DFT results

Cu6TaVTe8 in P-4m2, neutral Te vacancy (next to 3 Cu and 1 Ta), 32-atom cell; r²SCAN; average outward displacement of the defect's nearest neighbors: -0.220 angstrom; largest host-atom relaxation distance: 0.738 angstrom
MgTi2Pd4Zn in R-3m, neutral Zn vacancy, 32-atom cell; r²SCAN; average outward displacement of the defect's nearest neighbors: -0.052 angstrom; largest host-atom relaxation distance: 0.073 angstrom
In2GaP2As in Pm, neutral indium vacancy (VIn) (site 1 of 4), cell size N_atoms = 24; r²SCAN; average outward displacement of the defect's nearest neighbors: -0.107 angstrom; largest host-atom relaxation distance: 0.265 angstrom
Sr2Pd5P2 in P4/mmm, neutral Sr vacancy (16-fold site), 36-atom cell; r²SCAN; average outward displacement of the defect's nearest neighbors: -0.051 angstrom; largest host-atom relaxation distance: 0.084 angstrom
Sc2Co3Si in P63/mmc, neutral Sc vacancy, 36-atom cell; r²SCAN; average outward displacement of the defect's nearest neighbors: -0.045 angstrom; largest host-atom relaxation distance: 0.753 angstrom
Ba2S in P4/nmm, neutral barium vacancy (VBa) (13-fold site), cell size N_atoms = 24; r²SCAN; average outward displacement of the defect's nearest neighbors: 0.189 angstrom; largest host-atom relaxation distance: 0.189 angstrom
FeRhNi6 in P4/mmm, neutral rhodium-on-iron antisite (RhFe), cell size N_atoms = 32; r²SCAN; average outward displacement of the defect's nearest neighbors: 0.029 angstrom; largest host-atom relaxation distance: 0.031 angstrom
Cd4Hg2SeTe5 in P3m1, neutral tellurium vacancy (VTe) (site 1 of 5), cell size N_atoms = 36; HSE06; average outward displacement of the defect's nearest neighbors: -0.079 angstrom; largest host-atom relaxation distance: 1.927 angstrom
Ti5Ge3N in P63/mcm, neutral nitrogen-on-germanium antisite (NGe), cell size N_atoms = 36; r²SCAN; average outward displacement of the defect's nearest neighbors: -0.063 angstrom; largest host-atom relaxation distance: 0.338 angstrom
Ba2MgP2 in Ibam, neutral magnesium vacancy (VMg), cell size N_atoms = 30; r²SCAN; average outward displacement of the defect's nearest neighbors: 0.190 angstrom; largest host-atom relaxation distance: 0.519 angstrom
TiMo7 in P4/mmm, neutral molybdenum vacancy (VMo) (site 4 of 4), cell size N_atoms = 32; r²SCAN; average outward displacement of the defect's nearest neighbors: -0.034 angstrom; largest host-atom relaxation distance: 0.089 angstrom
ScPd2Ni in P4/mmm, neutral Pd vacancy, 32-atom cell; PBEsol; average outward displacement of the defect's nearest neighbors: -0.034 angstrom; largest host-atom relaxation distance: 0.114 angstrom
CaGeP2O8 in C2/c, neutral Ca vacancy, 48-atom cell; r²SCAN; average outward displacement of the defect's nearest neighbors: 0.091 angstrom; largest host-atom relaxation distance: 0.272 angstrom
Y2MnZrS6 in R3, neutral sulfur vacancy (VS) (site 2 of 2), cell size N_atoms = 30; r²SCAN; average outward displacement of the defect's nearest neighbors: 0.119 angstrom; largest host-atom relaxation distance: 0.229 angstrom
Zn3Ga2Se6 in R3, neutral gallium vacancy (VGa) (site 2 of 2), cell size N_atoms = 44; r²SCAN; average outward displacement of the defect's nearest neighbors: -0.134 angstrom; largest host-atom relaxation distance: 0.172 angstrom
Ag2InGaTe4 in I-42m, neutral silver-on-gallium antisite (AgGa), cell size N_atoms = 32; r²SCAN; average outward displacement of the defect's nearest neighbors: 0.080 angstrom; largest host-atom relaxation distance: 0.149 angstrom
Ir2ZnGa in Fm-3m, neutral Ir-on-Zn antisite, 32-atom cell; r²SCAN; average outward displacement of the defect's nearest neighbors: 0.004 angstrom; largest host-atom relaxation distance: 0.016 angstrom
Sn2Sb2Te5 in P-3m1, neutral tellurium vacancy (VTe) (next to 3 Sb), cell size N_atoms = 36; r²SCAN+rVV10; average outward displacement of the defect's nearest neighbors: -0.135 angstrom; largest host-atom relaxation distance: 0.135 angstrom
Fe3Co4Si in I4/mmm, neutral iron vacancy (VFe) (8-fold site), cell size N_atoms = 32; r²SCAN; average outward displacement of the defect's nearest neighbors: 0.002 angstrom; largest host-atom relaxation distance: 0.052 angstrom
MgMnHfSe4 in Imma, neutral hafnium vacancy (VHf), cell size N_atoms = 28; PBEsol; average outward displacement of the defect's nearest neighbors: 0.004 angstrom; largest host-atom relaxation distance: 0.332 angstrom
La13Zn2 in P-1, neutral lanthanum vacancy (VLa) (site 1 of 7), cell size N_atoms = 30; r²SCAN; average outward displacement of the defect's nearest neighbors: -0.043 angstrom; largest host-atom relaxation distance: 0.495 angstrom
Ca2Pt3PdAl4 in P-4m2, neutral calcium-on-aluminum antisite (CaAl) (site 3 of 3), cell size N_atoms = 30; r²SCAN; average outward displacement of the defect's nearest neighbors: 0.189 angstrom; largest host-atom relaxation distance: 0.479 angstrom
InB4Sb5 in Cm, neutral B vacancy (site 1 of 2), 30-atom cell; r²SCAN; average outward displacement of the defect's nearest neighbors: -0.078 angstrom; largest host-atom relaxation distance: 0.356 angstrom
NbMoS2Se2 in Pm, neutral sulfur vacancy (VS) (site 3 of 4), cell size N_atoms = 24; r²SCAN+rVV10; average outward displacement of the defect's nearest neighbors: 0.006 angstrom; largest host-atom relaxation distance: 0.076 angstrom
LaTl2BiSe4 in P2/m, neutral Se-on-Bi antisite, 32-atom cell; r²SCAN; average outward displacement of the defect's nearest neighbors: -0.062 angstrom; largest host-atom relaxation distance: 0.360 angstrom
Cd5ZnSTe5 in P3m1, neutral cadmium vacancy (VCd) (site 3 of 5), cell size N_atoms = 36; r²SCAN; average outward displacement of the defect's nearest neighbors: -0.230 angstrom; largest host-atom relaxation distance: 0.277 angstrom
Mn2N (dimanganese nitride) in P-31m, neutral manganese vacancy (VMn), cell size N_atoms = 27; PBEsol; average outward displacement of the defect's nearest neighbors: 0.046 angstrom; largest host-atom relaxation distance: 0.088 angstrom
Ta6Nb2CN3 in P2/m, neutral tantalum vacancy (VTa) (site 3 of 3), cell size N_atoms = 24; r²SCAN; average outward displacement of the defect's nearest neighbors: 0.036 angstrom; largest host-atom relaxation distance: 0.081 angstrom
Ag3MnP2O8 in P-1, neutral manganese-on-phosphorus antisite (MnP), cell size N_atoms = 42; HSE06; average outward displacement of the defect's nearest neighbors: 0.140 angstrom; largest host-atom relaxation distance: 0.183 angstrom
namansilite (NaMnSi2O6), neutral sodium vacancy (VNa), cell size N_atoms = 40; HSE06; average outward displacement of the defect's nearest neighbors: 0.090 angstrom; largest host-atom relaxation distance: 0.244 angstrom
6H-BaFeO3 in P63/mmc, neutral oxygen vacancy (VO) (site 2 of 2), cell size N_atoms = 30; r²SCAN; average outward displacement of the defect's nearest neighbors: 0.219 angstrom; largest host-atom relaxation distance: 0.236 angstrom
W2MoVTe8 in P3m1, neutral tellurium vacancy (Vac_Te) (site 2 of 8), cell size N_atoms = 36; r²SCAN+rVV10; average outward displacement of the defect's nearest neighbors: 0.483 angstrom; largest host-atom relaxation distance: 1.700 angstrom